Relaxed structures from a DFT study of a Si vacancy near the interface of pseudomorphic Ge on Si(001)

They can include metastable forms and reference structures, such as a clean host or a free molecule. Learned potentials proposed many of the starting structures, and made any amorphous part.

A periodic cell (Ge120Si119, charge -3, net moment 1 μB), relaxed in r2SCAN:
239
Lattice="12.174 0 0 0 12.174 0 0 0 33.8162" pbc="T T T"
Ge 7.928 0.578 0.686
Ge 11.579 1.793 0.687
Ge 3.053 3.007 0.681
Ge 6.7 4.226 0.68
Ge 10.359 5.45 0.693
Ge 1.835 6.666 0.69
Ge 5.485 7.885 0.687
Ge 9.14 9.104 0.691
Ge 0.619 10.319 0.691
Ge 4.278 11.532 0.68
Ge 3.665 1.187 2.153
Ge 7.315 2.408 2.155
Ge 10.967 3.623 2.157
Ge 2.443 4.837 2.153
Ge 6.092 6.056 2.152
Ge 9.746 7.279 2.16
Ge 1.224 8.494 2.16
Ge 4.876 9.712 2.158
Ge 8.53 10.93 2.161
Ge 0.01 12.147 2.161
Ge 1.836 0.591 3.619
Ge 5.486 1.809 3.617
Ge 9.137 3.027 3.619
Ge 0.616 4.242 3.619
Ge 4.265 5.46 3.617
Ge 7.915 6.676 3.617
Ge 11.569 7.897 3.622
Ge 3.048 9.114 3.621
Ge 6.7 10.33 3.621
Ge 10.353 11.55 3.622
Ge 9.743 1.204 5.085
Ge 1.224 2.419 5.084
Ge 4.875 3.637 5.083
Ge 8.526 4.855 5.083
Ge 0.004 6.071 5.084
Ge 3.655 7.288 5.083
Ge 7.307 8.505 5.084
Ge 10.96 9.725 5.086
Ge 2.439 10.941 5.086
Ge 6.09 12.159 5.085
Ge 7.914 0.604 6.549
Ge 11.567 1.822 6.549
Ge 3.046 3.039 6.549
Ge 6.697 4.256 6.549
Ge 10.349 5.474 6.549
Ge 1.827 6.691 6.549
Ge 5.478 7.908 6.55
Ge 9.13 9.126 6.549
Ge 0.609 10.344 6.551
Ge 4.262 11.561 6.551
Ge 3.65 1.215 8.016
Ge 7.304 2.433 8.016
Ge 10.956 3.65 8.014
Ge 2.435 4.867 8.014
Ge 6.088 6.085 8.016
Ge 9.74 7.303 8.016
Ge 1.217 8.52 8.016
Ge 4.869 9.737 8.016
Ge 8.52 10.955 8.016
Ge 12.172 12.172 8.016
Ge 1.82 0.618 9.48
Ge 5.474 1.834 9.479
Ge 9.127 3.052 9.48
Ge 0.605 4.27 9.478
Ge 4.258 5.486 9.478
Ge 7.911 6.706 9.481
Ge 11.562 7.923 9.481
Ge 3.039 9.14 9.481
Ge 6.692 10.357 9.481
Ge 10.342 11.574 9.481
Ge 6.08 0.011 10.947
Ge 9.732 1.229 10.948
Ge 1.207 2.447 10.946
Ge 4.864 3.662 10.944
Ge 8.518 4.881 10.944
Ge 12.17 6.098 10.945
Ge 3.648 7.314 10.944
Ge 7.303 8.535 10.948
Ge 10.952 9.752 10.948
Ge 2.427 10.969 10.947
Ge 7.903 0.629 12.414
Ge 11.553 1.85 12.415
Ge 3.033 3.064 12.407
Ge 6.688 4.28 12.407
Ge 10.341 5.499 12.41
Ge 1.819 6.717 12.408
Ge 5.472 7.932 12.408
Ge 9.126 9.155 12.416
Ge 0.6 10.373 12.415
Ge 4.25 11.588 12.411
Ge 12.165 0.029 13.882
Ge 3.639 1.244 13.876
Ge 7.291 2.459 13.876
Ge 10.941 3.678 13.883
Ge 2.425 4.891 13.872
Ge 6.079 6.107 13.872
Ge 9.734 7.326 13.876
Ge 1.21 8.545 13.873
Ge 4.859 9.761 13.87
Ge 8.518 10.985 13.884
Ge 1.815 0.649 15.347
Ge 5.459 1.868 15.339
Ge 9.107 3.08 15.346
Ge 0.598 4.295 15.336
Ge 4.248 5.511 15.333
Ge 7.904 6.72 15.334
Ge 11.557 7.946 15.337
Ge 3.033 9.161 15.335
Ge 6.682 10.376 15.33
Ge 10.34 11.612 15.352
Ge 6.074 0.036 16.79
Ge 9.737 1.274 16.827
Ge 1.209 2.483 16.819
Ge 4.846 3.695 16.814
Ge 8.488 4.903 16.823
Ge 12.164 6.121 16.806
Ge 3.634 7.334 16.804
Ge 7.289 8.547 16.794
Ge 10.95 9.777 16.806
Ge 2.423 10.99 16.803
Si 7.891 0.651 18.202
Si 11.565 1.904 18.246
Si 3.023 3.113 18.239
Si 6.649 4.319 18.244
Si 10.333 5.509 18.206
Si 1.809 6.739 18.221
Si 5.464 7.944 18.205
Si 9.114 9.162 18.196
Si 0.602 10.386 18.217
Si 4.253 11.607 18.203
Si 9.722 7.333 19.544
Si 4.858 9.774 19.547
Si 8.51 10.993 19.547
Si 12.171 0.052 19.565
Si 3.64 1.264 19.557
Si 7.282 2.474 19.566
Si 10.979 3.745 19.627
Si 2.408 4.938 19.621
Si 6.008 6.142 19.623
Si 1.204 8.561 19.582
Si 1.82 0.68 20.93
Si 5.45 1.883 20.935
Si 9.122 3.071 20.915
Si 7.898 6.718 20.906
Si 11.536 7.923 20.921
Si 3.053 9.171 20.926
Si 6.688 10.376 20.908
Si 10.338 11.591 20.905
Si 4.157 5.622 21.05
Si 0.602 4.432 21.055
Si 10.977 9.768 22.248
Si 6.067 0.03 22.268
Si 9.74 1.235 22.263
Si 1.21 2.514 22.291
Si 4.813 3.72 22.294
Si 8.503 4.885 22.267
Si 7.311 8.542 22.264
Si 2.404 10.996 22.254
Si 0.074 6.314 22.494
Si 3.451 7.448 22.491
Si 7.916 0.604 23.615
Si 11.594 1.754 23.625
Si 6.676 4.279 23.623
Si 10.348 5.465 23.601
Si 5.47 7.949 23.596
Si 9.161 9.107 23.607
Si 0.711 10.059 23.597
Si 4.237 11.596 23.619
Si 2.98 3.211 23.685
Si 1.521 7.611 24.297
Si 0.064 12.002 24.896
Si 3.624 1.285 24.956
Si 7.303 2.434 24.966
Si 10.982 3.617 24.962
Si 2.333 5.155 24.984
Si 6.057 6.105 24.974
Si 9.748 7.263 24.984
Si 4.871 9.747 24.979
Si 8.542 10.933 24.957
Si 11.765 7.764 26.093
Si 2.972 8.899 26.09
Si 1.835 0.525 26.29
Si 5.479 1.803 26.318
Si 9.151 3.009 26.313
Si 0.641 4.216 26.327
Si 4.242 5.444 26.333
Si 7.907 6.67 26.316
Si 6.715 10.327 26.314
Si 10.405 11.492 26.287
Si 11.06 9.592 27.533
Si 2.443 10.781 27.528
Si 9.768 1.155 27.646
Si 1.225 2.359 27.651
Si 4.881 3.621 27.676
Si 8.53 4.836 27.672
Si 12.166 6.04 27.655
Si 3.683 7.288 27.661
Si 7.321 8.493 27.675
Si 6.097 12.14 27.666
Si 7.937 0.564 29.014
Si 11.579 1.774 29.022
Si 3.048 2.986 29.014
Si 6.709 4.219 29.033
Si 10.36 5.439 29.031
Si 1.84 6.651 28.999
Si 5.497 7.879 29.035
Si 9.209 9.07 28.957
Si 0.636 10.274 28.96
Si 4.24 11.468 28.953
Si 3.655 1.136 30.342
Si 8.568 10.894 30.344
Si 0.021 12.101 30.347
Si 7.326 2.387 30.383
Si 10.966 3.605 30.382
Si 2.443 4.826 30.369
Si 6.104 6.05 30.39
Si 9.753 7.268 30.38
Si 1.234 8.474 30.365
Si 4.885 9.703 30.38
Si 1.835 0.555 31.724
Si 5.483 1.765 31.718
Si 0.621 4.221 31.741
Si 4.268 5.435 31.738
Si 7.929 6.663 31.748
Si 11.583 7.877 31.739
Si 3.054 9.091 31.737
Si 6.728 10.309 31.721
Si 10.372 11.518 31.729
Si 9.145 3.002 31.752
Si 9.759 1.171 33.094
Si 1.23 2.388 33.087
Si 4.878 3.6 33.082
Si 8.537 4.835 33.102
Si 0.011 6.05 33.098
Si 3.661 7.265 33.096
Si 7.315 8.49 33.099
Si 10.97 9.7 33.099
Si 2.447 10.916 33.097
Si 6.111 12.131 33.087

A periodic cell (Ge120Si119, charge -3, net moment 1 μB), relaxed in r2SCAN:
239
Lattice="12.174 0 0 0 12.174 0 0 0 33.8162" pbc="T T T"
Ge 7.948 0.633 0.678
Ge 11.59 1.835 0.692
Ge 3.07 3.058 0.693
Ge 6.735 4.279 0.686
Ge 10.379 5.491 0.692
Ge 1.855 6.706 0.69
Ge 5.516 7.925 0.678
Ge 9.163 9.14 0.689
Ge 0.64 10.355 0.689
Ge 4.304 11.573 0.675
Ge 8.547 10.972 2.148
Ge 0.02 0.004 2.157
Ge 3.678 1.221 2.15
Ge 7.327 2.447 2.156
Ge 10.976 3.66 2.16
Ge 2.454 4.879 2.163
Ge 6.111 6.099 2.155
Ge 9.759 7.313 2.161
Ge 1.239 8.528 2.16
Ge 4.898 9.747 2.151
Ge 1.848 0.614 3.615
Ge 5.497 1.836 3.616
Ge 9.149 3.05 3.622
Ge 0.626 4.267 3.622
Ge 4.282 5.489 3.618
Ge 7.932 6.705 3.622
Ge 11.584 7.92 3.622
Ge 3.067 9.139 3.615
Ge 6.719 10.361 3.614
Ge 10.367 11.571 3.619
Ge 6.097 0.006 5.081
Ge 9.749 1.22 5.085
Ge 1.228 2.435 5.082
Ge 4.879 3.657 5.082
Ge 8.53 4.874 5.086
Ge 0.009 6.09 5.087
Ge 3.664 7.31 5.083
Ge 7.316 8.53 5.082
Ge 10.966 9.742 5.086
Ge 2.446 10.96 5.082
Ge 7.92 0.611 6.549
Ge 11.574 1.828 6.549
Ge 3.051 3.047 6.547
Ge 6.702 4.263 6.549
Ge 1.835 6.699 6.548
Ge 5.487 7.919 6.547
Ge 0.617 10.351 6.548
Ge 4.269 11.57 6.547
Ge 10.354 5.481 6.551
Ge 9.138 9.133 6.551
Ge 3.65 1.218 8.014
Ge 7.301 2.434 8.015
Ge 10.953 3.65 8.015
Ge 2.432 4.869 8.014
Ge 6.085 6.088 8.013
Ge 9.736 7.303 8.017
Ge 1.215 8.521 8.014
Ge 4.867 9.74 8.014
Ge 8.518 10.956 8.016
Ge 12.172 12.172 8.015
Ge 1.821 0.609 9.479
Ge 5.473 1.825 9.479
Ge 9.124 3.042 9.48
Ge 0.602 4.261 9.478
Ge 4.256 5.477 9.478
Ge 7.907 6.693 9.48
Ge 11.56 7.912 9.48
Ge 3.039 9.13 9.477
Ge 6.69 10.345 9.481
Ge 10.342 11.564 9.48
Ge 9.724 1.212 10.947
Ge 1.2 2.432 10.945
Ge 4.854 3.648 10.944
Ge 8.505 4.863 10.947
Ge 12.157 6.082 10.946
Ge 3.636 7.3 10.943
Ge 7.287 8.514 10.947
Ge 10.94 9.734 10.946
Ge 2.42 10.952 10.943
Ge 6.072 12.169 10.945
Ge 7.895 0.602 12.412
Ge 11.546 1.824 12.412
Ge 3.025 3.04 12.408
Ge 6.677 4.253 12.413
Ge 10.328 5.473 12.412
Ge 1.809 6.691 12.408
Ge 5.459 7.903 12.412
Ge 9.11 9.123 12.411
Ge 0.591 10.344 12.407
Ge 4.244 11.56 12.408
Ge 3.625 1.209 13.871
Ge 7.278 2.423 13.878
Ge 10.926 3.645 13.879
Ge 2.408 4.862 13.874
Ge 6.055 6.072 13.88
Ge 9.707 7.294 13.879
Ge 1.19 8.513 13.872
Ge 4.842 9.729 13.872
Ge 8.492 10.944 13.876
Ge 12.148 12.166 13.872
Ge 1.798 0.6 15.334
Ge 5.447 1.812 15.338
Ge 9.096 3.038 15.344
Ge 0.58 4.255 15.336
Ge 4.227 5.461 15.347
Ge 7.876 6.686 15.343
Ge 11.535 7.905 15.334
Ge 3.014 9.121 15.333
Ge 6.663 10.334 15.339
Ge 10.319 11.554 15.331
Ge 9.703 1.201 16.8
Ge 1.183 2.425 16.802
Ge 4.826 3.626 16.817
Ge 8.469 4.859 16.819
Ge 12.133 6.078 16.805
Ge 3.611 7.293 16.805
Ge 7.257 8.508 16.816
Ge 10.919 9.727 16.804
Ge 2.394 10.943 16.802
Ge 6.039 12.155 16.808
Si 7.87 0.594 18.2
Si 11.532 1.811 18.203
Si 3.001 3.01 18.231
Si 6.635 4.256 18.233
Si 10.303 5.471 18.213
Si 1.785 6.686 18.213
Si 5.424 7.904 18.227
Si 9.09 9.119 18.211
Si 0.571 10.33 18.213
Si 4.211 11.543 18.223
Si 3.585 1.169 19.604
Si 7.257 2.412 19.562
Si 10.918 3.635 19.555
Si 2.399 4.854 19.563
Si 6.007 6.082 19.601
Si 9.695 7.296 19.575
Si 1.169 8.505 19.579
Si 4.796 9.719 19.597
Si 8.473 10.946 19.562
Si 12.136 12.159 19.565
Si 5.432 1.8 20.93
Si 9.088 3.03 20.914
Si 0.574 4.243 20.909
Si 7.855 6.692 20.93
Si 11.521 7.898 20.946
Si 6.643 10.335 20.923
Si 10.307 11.554 20.913
Si 1.763 0.527 20.993
Si 4.167 5.498 20.988
Si 2.97 9.102 20.985
Si 9.703 1.207 22.276
Si 1.186 2.419 22.272
Si 4.834 3.641 22.278
Si 8.491 4.86 22.272
Si 12.161 6.056 22.285
Si 7.225 8.514 22.295
Si 10.907 9.746 22.289
Si 6.021 12.143 22.299
Si 3.477 7.292 22.413
Si 2.284 10.847 22.419
Si 7.874 0.587 23.634
Si 11.537 1.83 23.63
Si 3.022 3.025 23.631
Si 6.671 4.261 23.626
Si 10.315 5.498 23.612
Si 9.083 9.101 23.617
Si 5.391 7.905 23.655
Si 4.185 11.506 23.662
Si 1.6 6.774 23.851
Si 0.452 10.143 23.857
Si 3.626 1.197 24.988
Si 7.3 2.436 24.979
Si 10.972 3.68 24.971
Si 2.442 4.871 24.96
Si 6.151 6.115 24.987
Si 10.024 7.409 24.958
Si 8.482 10.93 24.986
Si 12.128 12.162 24.966
Si 4.693 9.673 25.054
Si 0.295 8.218 25.652
Si 1.8 0.579 26.339
Si 5.472 1.823 26.331
Si 9.145 3.063 26.322
Si 0.643 4.272 26.346
Si 4.29 5.504 26.324
Si 8.081 6.761 26.256
Si 2.75 9.026 26.349
Si 6.622 10.318 26.323
Si 10.33 11.563 26.351
Si 0.143 6.29 27.454
Si 11.172 9.659 27.458
Si 8.588 4.926 27.649
Si 9.751 1.236 27.68
Si 1.236 2.429 27.68
Si 4.898 3.672 27.676
Si 3.688 7.333 27.693
Si 7.382 8.528 27.655
Si 2.458 10.935 27.698
Si 6.102 12.172 27.684
Si 10.488 5.583 28.894
Si 9.295 9.141 28.898
Si 7.939 0.618 29.032
Si 11.587 1.841 29.039
Si 3.07 3.051 29.035
Si 6.751 4.291 29.01
Si 1.864 6.686 29.02
Si 5.547 7.919 29.014
Si 0.612 10.376 29.024
Si 4.282 11.573 29.038
Si 11.009 3.731 30.319
Si 9.804 7.33 30.326
Si 8.607 10.935 30.323
Si 0.024 0.015 30.4
Si 3.685 1.229 30.397
Si 7.341 2.459 30.38
Si 2.465 4.879 30.396
Si 6.129 6.099 30.387
Si 1.252 8.535 30.363
Si 4.918 9.741 30.38
Si 5.516 1.847 31.748
Si 9.187 3.09 31.707
Si 0.637 4.273 31.745
Si 4.299 5.487 31.748
Si 7.977 6.714 31.713
Si 11.604 7.928 31.731
Si 3.078 9.136 31.735
Si 6.766 10.351 31.709
Si 10.375 11.579 31.747
Si 1.855 0.623 31.755
Si 6.138 0.003 33.077
Si 9.772 1.249 33.08
Si 1.242 2.448 33.106
Si 4.904 3.665 33.109
Si 8.562 4.891 33.087
Si 0.028 6.103 33.098
Si 3.683 7.314 33.099
Si 7.35 8.529 33.083
Si 10.989 9.748 33.097
Si 2.47 10.961 33.097

A periodic cell (Ge120Si119, charge -3, net moment 1 μB), relaxed in r2SCAN:
239
Lattice="12.174 0 0 0 12.174 0 0 0 33.8162" pbc="T T T"
Ge 7.909 0.643 0.681
Ge 11.557 1.862 0.682
Ge 3.03 3.076 0.688
Ge 6.682 4.291 0.688
Ge 10.331 5.511 0.681
Ge 1.817 6.724 0.693
Ge 5.47 7.94 0.692
Ge 9.124 9.158 0.689
Ge 0.601 10.377 0.691
Ge 4.25 11.593 0.695
Ge 12.164 0.031 2.155
Ge 3.641 1.246 2.158
Ge 7.293 2.461 2.156
Ge 10.942 3.682 2.153
Ge 2.424 4.896 2.162
Ge 6.079 6.113 2.162
Ge 9.732 7.331 2.16
Ge 1.21 8.549 2.161
Ge 4.862 9.764 2.162
Ge 8.516 10.986 2.153
Ge 1.818 0.628 3.62
Ge 5.471 1.843 3.619
Ge 9.122 3.061 3.618
Ge 0.598 4.279 3.619
Ge 4.255 5.494 3.623
Ge 7.909 6.713 3.622
Ge 11.561 7.93 3.622
Ge 3.039 9.147 3.623
Ge 6.693 10.367 3.618
Ge 10.343 11.584 3.618
Ge 6.082 0.014 5.085
Ge 9.733 1.232 5.084
Ge 1.21 2.45 5.085
Ge 4.865 3.665 5.086
Ge 8.518 4.883 5.086
Ge 12.169 6.101 5.087
Ge 3.648 7.318 5.087
Ge 7.301 8.538 5.085
Ge 10.952 9.755 5.085
Ge 2.429 10.972 5.085
Ge 3.041 3.048 6.549
Ge 7.911 0.613 6.55
Ge 11.562 1.831 6.55
Ge 6.695 4.265 6.551
Ge 10.347 5.482 6.552
Ge 1.826 6.7 6.552
Ge 5.478 7.918 6.551
Ge 9.13 9.136 6.551
Ge 0.608 10.353 6.551
Ge 4.26 11.569 6.55
Ge -0.001 0.002 8.015
Ge 3.652 1.219 8.015
Ge 7.304 2.436 8.017
Ge 10.958 3.654 8.018
Ge 2.437 4.87 8.017
Ge 6.088 6.088 8.017
Ge 9.739 7.306 8.017
Ge 1.217 8.523 8.017
Ge 4.868 9.74 8.017
Ge 8.52 10.958 8.017
Ge 1.829 0.6 9.479
Ge 5.481 1.818 9.48
Ge 9.133 3.036 9.48
Ge 0.615 4.251 9.482
Ge 4.265 5.47 9.482
Ge 7.917 6.688 9.482
Ge 11.569 7.904 9.482
Ge 3.046 9.121 9.482
Ge 6.697 10.338 9.481
Ge 10.35 11.558 9.479
Ge 9.743 1.207 10.945
Ge 1.226 2.422 10.948
Ge 4.876 3.641 10.949
Ge 8.527 4.859 10.948
Ge 0.006 6.074 10.947
Ge 3.655 7.291 10.95
Ge 7.305 8.508 10.949
Ge 10.959 9.729 10.944
Ge 2.437 10.946 10.945
Ge 6.089 12.162 10.945
Ge 7.92 0.589 12.408
Ge 11.574 1.806 12.408
Ge 3.056 3.019 12.417
Ge 6.705 4.241 12.415
Ge 10.358 5.455 12.413
Ge 1.834 6.671 12.416
Ge 5.482 7.889 12.418
Ge 9.136 9.112 12.409
Ge 0.615 10.327 12.409
Ge 4.266 11.545 12.411
Ge 3.668 1.19 13.885
Ge 7.317 2.41 13.877
Ge 10.969 3.625 13.878
Ge 2.442 4.839 13.883
Ge 6.09 6.058 13.885
Ge 9.749 7.282 13.87
Ge 1.224 8.498 13.875
Ge 4.874 9.717 13.876
Ge 8.529 10.936 13.873
Ge 0.008 12.152 13.872
Ge 1.836 0.575 15.337
Ge 5.503 1.79 15.348
Ge 9.148 3.003 15.339
Ge 0.62 4.221 15.348
Ge 7.927 6.668 15.332
Ge 11.575 7.883 15.336
Ge 3.052 9.098 15.338
Ge 6.703 10.324 15.334
Ge 10.36 11.533 15.334
Ge 4.267 5.432 15.353
Ge 9.761 1.175 16.815
Ge 1.224 2.387 16.821
Ge 4.87 3.595 16.829
Ge 8.533 4.834 16.791
Ge 0.01 6.054 16.804
Ge 3.657 7.267 16.807
Ge 7.317 8.496 16.795
Ge 10.973 9.71 16.805
Ge 2.443 10.923 16.807
Ge 6.119 12.14 16.826
Si 7.96 0.552 18.245
Si 11.584 1.759 18.24
Si 3.043 2.966 18.248
Si 6.715 4.22 18.204
Si 10.355 5.437 18.204
Si 1.832 6.659 18.218
Si 5.493 7.882 18.197
Si 9.142 9.1 18.205
Si 0.624 10.306 18.222
Si 4.273 11.536 18.207
Si 6.098 6.051 19.549
Si 9.748 7.27 19.547
Si 4.884 9.711 19.545
Si 3.628 1.125 19.63
Si 7.326 2.395 19.567
Si 10.968 3.606 19.559
Si 2.437 4.818 19.566
Si 1.229 8.483 19.583
Si 8.599 10.9 19.624
Si 0.025 12.105 19.621
Si 5.487 1.798 20.916
Si 9.158 2.987 20.936
Si 0.615 4.191 20.931
Si 4.269 5.453 20.907
Si 7.92 6.668 20.909
Si 11.554 7.872 20.926
Si 3.071 9.12 20.922
Si 6.709 10.325 20.907
Si 1.831 0.438 21.056
Si 10.45 11.421 21.051
Si 9.795 1.149 22.295
Si 1.224 2.356 22.293
Si 4.868 3.634 22.264
Si 8.541 4.84 22.27
Si 0.03 6.048 22.255
Si 3.631 7.276 22.25
Si 7.296 8.501 22.265
Si 6.105 12.158 22.268
Si 11.156 9.594 22.491
Si 2.359 10.729 22.496
Si 7.933 0.59 23.624
Si 3.015 3.115 23.626
Si 6.693 4.265 23.616
Si 10.373 5.447 23.62
Si 1.723 6.984 23.6
Si 5.447 7.936 23.608
Si 9.138 9.094 23.596
Si 4.261 11.579 23.603
Si 11.628 1.659 23.686
Si 0.916 9.432 24.299
Si 2.371 5.04 24.898
Si 3.627 1.252 24.964
Si 7.306 2.434 24.967
Si 10.985 3.584 24.957
Si 6.068 6.11 24.959
Si 9.739 7.295 24.98
Si 4.862 9.779 24.985
Si 8.552 10.937 24.974
Si 0.104 11.887 24.984
Si 11.64 8.143 26.09
Si 2.846 9.279 26.095
Si 1.795 0.652 26.329
Si 5.459 1.86 26.314
Si 9.131 3.065 26.319
Si 0.601 4.342 26.291
Si 4.206 5.55 26.288
Si 7.895 6.716 26.315
Si 6.703 10.372 26.318
Si 10.368 11.598 26.333
Si 12.167 6.26 27.529
Si 3.549 7.449 27.534
Si 4.842 3.712 27.648
Si 6.079 0.031 27.673
Si 9.729 1.246 27.675
Si 1.211 2.509 27.653
Si 8.513 4.901 27.667
Si 7.29 8.548 27.676
Si 10.928 9.754 27.661
Si 2.444 11.001 27.657
Si 7.901 0.649 29.033
Si 11.562 1.881 29.015
Si 3.032 3.094 29.023
Si 6.674 4.304 29.015
Si 10.37 5.573 28.955
Si 1.8 6.767 28.961
Si 5.401 7.972 28.958
Si 9.115 9.162 29.035
Si 0.596 10.39 29
Si 4.25 11.603 29.033
Si 10.955 3.731 30.342
Si 2.415 4.94 30.349
Si 6.041 6.148 30.344
Si 12.167 0.041 30.37
Si 3.643 1.263 30.383
Si 7.284 2.48 30.384
Si 9.725 7.338 30.381
Si 1.202 8.567 30.366
Si 4.856 9.774 30.382
Si 8.507 10.992 30.39
Si 1.815 0.647 31.742
Si 9.127 3.103 31.718
Si 0.601 4.313 31.725
Si 4.238 5.525 31.73
Si 7.881 6.734 31.722
Si 11.556 7.951 31.739
Si 3.027 9.165 31.74
Si 6.682 10.379 31.75
Si 10.341 11.607 31.739
Si 5.465 1.867 31.752
Si 6.073 0.033 33.103
Si 9.732 1.267 33.083
Si 1.206 2.479 33.088
Si 4.851 3.696 33.095
Si 8.498 4.91 33.087
Si 12.164 6.125 33.098
Si 3.64 7.341 33.1
Si 7.295 8.552 33.1
Si 10.948 9.776 33.097
Si 2.424 10.991 33.099
